Calculated properties

Li3Ba2NbN4 [C2/c] / DFT-HSE06 / shortest distance between two atoms 1.942 Å
MoPt<sub>2</sub>Si<sub>3</sub> [Pmc2<sub>1</sub>, no. 26], Pd dopant on a Pt site (Pd<sub>Pt</sub>) (10-fold site), site fraction 1/8 / DFT-r2SCAN / density of states within about 0.4 eV of the Fermi level 0.206 states/eV per atom
In2SeS, sheet / rSCAN (remark: doubtful) / hole mass (harmonic mean over directions) 3.957 m_e
AgZnPO<sub>4</sub>(100) slab [I-4, no. 82], 12.8 Å thin film / PBEsol+U (remark: doubtful: it includes the strain energy of another functional's geometry) / surface energy 0.57 J/m2
MoNi<sub>3</sub>(10-10) slab [P6<sub>3</sub>/mmc, no. 194], 13.0 Å thin film / DFT-HSE06 / calculated band gap 0.00 eV
Al4PAsSb2 [Cm], (010) surface, 8.3 Å film / DFT-PBEsol / electron affinity 4.33 eV
Ca<sub>2</sub>MnPd<sub>3</sub>As<sub>4</sub> [P-4m2, no. 115] / PBEsol+DMFT / largest lasting moment of a d shell in the paramagnet 3.658 μB / largest instantaneous moment of a d shell 3.793 μB
Ta<sub>3</sub>TiC<sub>3</sub>Si(010) slab [Cm, no. 8], 7.6 Å thin film / DFT-PBEsol / calculated band gap 0.00 eV
AgAlSe2 [R-3m], (11-20) surface, 7.4 Å film / SCAN / calculated band gap 2.19 eV; vs measured: bulk AgAlSe2 (chalcopyrite, I-42d): band gap = 2.55 eV
PdAu3In3Sn3 [P3m1], neutral Au-on-In antisite (next to 4 Au, 3 In and 3 Sn), 30-atom cell, from the pure elements / r2SCAN+SOC (remark: doubtful: it includes the strain energy of another functional's geometry) / formation energy 0.42 eV
Ta<sub>2</sub>Nb<sub>3</sub>VN<sub>6</sub> [P-6m2, no. 187], Pb dopant on a Nb site (Pb<sub>Nb</sub>) (site 2 of 2), site fraction 1/12 / PBEsol+DMFT / largest lasting moment of a d shell in the paramagnet 0.272 μB / largest instantaneous moment of a d shell 1.762 μB
L12 TaCo<sub>3</sub> [Pm-3m, no. 221], W dopant on a Ta site (W<sub>Ta</sub>), W doping level: 12.5% / WC / density of states within about 0.4 eV of the Fermi level 1.024 states/eV per atom
PbTe<sub>2</sub> [Pnnm, no. 58] / DFT-r2SCAN / volume 39.5 Å³/atom
B1 InN, neutral interstitial Co (Co<sub>i</sub>), 32-atom simulation cell / N12 (remark: doubtful: the moment doesn't fit the electron count, so bands are partly filled on this k-mesh) / net spin moment of the cell 1.2 μB / largest spin moment on one atom 0.744 μB
Na<sub>2</sub>ZnO<sub>2</sub> [P2<sub>1</sub>/c, no. 14], Cd dopant on a Na site (Cd<sub>Na</sub>) (site 1 of 2), site fraction 1/16 / PBEsol+D3 / calculated widest gap near the Fermi level 1.114 eV / calculated gap between filled and empty levels 0.000 eV
ordered Cs<sub>0.5</sub>Rb<sub>0.5</sub>CdP [P-3m1, no. 164] / DFT-PBEsol / volume 30.4 Å³/atom
Zr<sub>3</sub>ScCo<sub>8</sub>Al<sub>4</sub> [Pm-3m, no. 221] / DFT-r2SCAN / density 6.763 g/cm³ / mean distance to the nearest neighbour 2.558 Å / lattice constant a 6.041 Å / mean distance from Zr to its 8 nearest neighbours 2.657 Å / mean distance from Sc to its 8 nearest neighbours 2.733 Å
In8GaSn6 [R-3], Cd substituting for In (13-fold site), 1 in 16 / SCAN+rVV10 / density of states within about 0.4 eV of the Fermi level 0.448 states/eV per atom
HgGaTeI, Zn dopant on a Ga site (Zn<sub>Ga</sub>) in a sheet, site fraction 1/9 / r2SCAN+rVV10 / net spin moment of the cell 1 μB / largest spin moment on one atom 0.130 μB
ordered Cd<sub>0.2</sub>Hg<sub>0.6</sub>Zn<sub>0.2</sub>Te [R3m, no. 160], Bi dopant on a Te site (Bi<sub>Te</sub>) (site 4 of 5), site fraction 1/20 / DFT-HSE06 / substitution energy 2.14 eV
Ge7S3Se4 [Cm], neutral Se vacancy (site 3 of 4), 42-atom cell, from the pure elements / DFT-r2SCAN (remark: doubtful: it includes the strain energy of another functional's geometry) / formation energy 2.44 eV
BaCu<sub>2</sub>GaS<sub>4</sub> [I-42m, no. 121], neutral interstitial C (C<sub>i</sub>), pure-element reservoirs, 32-atom supercell / SevenNet-0 (machine-learned potential) / formation energy 2.16 eV
ordered GaP<sub>0.5</sub>As<sub>0.5</sub>(010) slab [P2<sub>1</sub>/m, no. 11], 9.8 Å thin film / DFT-HSE06 / electron affinity 3.99 eV
ordered Mg<sub>0.2</sub>Hg<sub>0.4</sub>Zn<sub>0.4</sub>Se(100) slab [I-4m2, no. 119], 4.2 Å thin film / DFT-r2SCAN / calculated band gap 1.99 eV